| formula | system | functional | remark | result |
|---|---|---|---|---|
| reaction Co(acac)3* + H* → Co(acac)2* + Hacac* on Co/Si-terminated CoSi(100) | Hacac: acetylacetone (enol), acac: acetylacetonate | harmonic transition-state theory on optB88-vdW//rev-vdW-DF2 | the same calculation in rev-vdW-DF2 missed its lab check on barriers; the saddle is only one stage's, and another may be higher; DFT didn't follow the whole path | log10 of the forward rate constant in site⁻¹ s⁻¹ at 200 °C and unit coverages 3.0; log10 of the forward rate constant in site⁻¹ s⁻¹ at 300 °C and unit coverages 4.8; log10 of the forward rate constant in site⁻¹ s⁻¹ at 400 °C and unit coverages 6.0; 300 °C reverse rate constant per site at unit coverages, log10(k/s⁻¹) -6.0 |
| amorphous In₂O₃ | O atom (bonded to 4 In; 3.69 Å from the defect) at interstitial H (charge -1; as H on metal; nearest metals In at 1.9 Å, In at 1.9 Å, In at 2.7 Å, In at 2.7 Å and In at 3.4 Å) | r2SCAN | such values missed their lab check; a learned potential made the glass; usually not the lowest form at this charge; includes a lasting rearrangement of the glass | ¹⁷O C_Q 2.97 MHz; η (EFG) 0.78 |